Computed values

According to DFT (r2SCAN), tetragonal AlPd6Y (space group P4/mmm) has an Im ε_inter at ħω = 3 eV of 15 and an Im ε_inter at ħω = 5 eV of 7.1.
At the r²SCAN+U level, orthorhombic AlBiMnO5 (space group Pbam) shows a size of the spin moment per manganese atom with spin-orbit interaction included of 2.57 μB.
According to DFT (r2SCAN), PuRu3C (space group Pm-3m) has an Im ε_inter at ħω = 0.5 eV of 50, an Im ε_inter at ħω = 0.75 eV of 48, an Im ε_inter at ħω = 1 eV of 30, an Im ε_inter at ħω = 1.25 eV of 20, an Im ε_inter at ħω = 1.5 eV of 18 and an Im ε_inter at ħω = 2 eV of 27.
At the r²SCAN+U shifted to the HSE06 gap level, tetragonal MnO6RhTa (space group P42nm) shows a long-wavelength refractive index of 2.65, an optical dielectric constant of 7.04, a refractive index at 589 nm of 2.93, an optical anisotropy Δn in the long-wavelength limit of 0.109, a double refraction for 589 nm light of 0.100 and a direct-transition absorption onset at α = 1 × 10⁴ cm⁻¹ of 2.43 eV.
According to DFT (r2SCAN), orthorhombic IrMnRh4 (space group Cmmm) has a density of states at the Fermi energy including spin-orbit interaction of 0.95 per eV per atom and an atomization energy per atom with SOC of 5.27 eV/atom.
At the hybrid DFT (HSE06) level, monoclinic BaNiScTe3 (space group C2/m) shows a calculated energy gap of 0.37 eV.
According to r²SCAN+rVV10, As4Te3 (space group R-3m) has an average net Bader charge per As atom of 0.07 e and an average net Bader charge per Te atom of -0.09 e.
At the r²SCAN+U level, monoclinic AlBaF7Mn (space group C2/c) shows a G-modulus of 30.1 GPa, a modulus of elasticity of 79.5 GPa, a Poisson coefficient of 0.32, a ρ_calc of 4.53 g/cc, a bulk modulus of elasticity of 73.8 GPa and an elastic anisotropy (universal index) of 0.39.
According to DFT (r2SCAN), orthorhombic AuN4Zr6 (space group Cmcm) has a shortest Zr–N bond length of 2.20 Å and a shortest Au–Zr bond length of 2.76 Å.
According to r²SCAN+rVV10, rhombohedral Br6IrLiNa2 (space group R3) has an energy above the convex hull of 48 meV/atom, an atomization energy per atom of 3.21 eV/atom, a ρ_calc of 4.51 g/cc and a SOC-corrected formation energy of -1.171 eV/atom.
At the DFT (r2SCAN) level, tetragonal NdNi2Si2 (space group I4/mmm) shows a λ_dip (reflectance) of 540 nm and a dip reflectance of 32 %.
According to hybrid DFT (HSE06), monoclinic LiMn2Na3O6 (space group C2/m) has a calculated energy gap of 3.70 eV.